Calculated properties

(211) HfVMo surface (Imma) | r²SCAN | work function: 3.88 eV
(110) L12 Cu3Au surface (Pm-3m) | r²SCAN | work function: 4.60 eV
CoInGe (Pnma), (100) surface | r²SCAN | work function: 4.51 eV
(101) MnFeSi2 surface (P2_1) | r²SCAN | work function: 4.98 eV
(100) A15 Ti3Ir surface | r²SCAN | work function: 3.83 eV
(10-11) V7W surface (R-3m) | r²SCAN | work function: 3.66 eV
(101) V5B6 surface (Cmmm) | r²SCAN | work function: 4.66 eV
(11-20) NiAs-type MnSb surface (P6_3/mmc) | r²SCAN | work function: 4.53 eV
(001) Rb6Au2Se surface (Immm) | r2SCAN+rVV10 | work function: 2.27 eV
(001) Hf4TiC5 surface (I4/m) | r²SCAN | work function: 4.21 eV
TmNiSn (Pnma), (101) surface, no spin | r²SCAN | work function: 3.38 eV
(110) MgRh2Sb surface (Fm-3m) | r²SCAN | work function: 4.24 eV